First-principles data

1. Mg4SSeTe2 (Amm2): r2SCAN+rVV10 (remark: doubtful: it includes the strain energy of another functional's geometry) enthalpy of formation -1.3 eV per atom
2. Sr2ZrSnO6 (P4/mmm, #123): HSE06@PBE calculated band gap Eg 5.5 eV
3. InGaN2 (R3m, #160): PBEsol volume per atom 13 Å³/atom
4. Rb2ClBr (P4/mmm, #123): PBE static dielectric constant κ 10
5. AuCuSn2 (P-3m1): PBE (remark: without LO-TO splitting) highest optical phonon frequency at Γ 207 1/cm
6. Ge8S3Se2Te3 (C2/m, #12), under 1.5 GPa: r2SCAN lattice parameter along the a axis 26.31 Å, cell parameter along the b axis 3.987 Å, c-axis lattice parameter 6.924 Å, ρ_calc 5.596 g/cc, ⟨dNN⟩ 2.660 Å, shortest Te–neighbor distance in the first coordination shell 2.838 Å
7. CaHgFe4O8 (R3m, #160): PET-OMat-S (machine-learned potential) (remark: without LO-TO splitting) highest optical phonon frequency at Γ 641 1/cm
8. Ga3AlP4 (Pmm2, #25), -3% [001] uniaxial strain: PET-OMat-S (machine-learned potential) volume per atom 21 Å³/atom
9. GaAlN2 (P3m1, #156), under biaxial strain of +1.6% in the (0001) plane: HSE06@PBE calculated minimum direct energy gap 3.961 eV
10. Pd3Nb2Se8 (Pbam), +2% biaxial strain in the (001) plane, other dimensions held: PBEsol calculated band gap Eg 0.5 eV
11. HfSSe (P3m1), +2% biaxial strain in the (0001) plane: optB88-vdW volume per atom 25 Å³/atom
12. Sn2Zr2SSe7 (P3m1, #156): PBEsol calculated band gap Eg 0.3 eV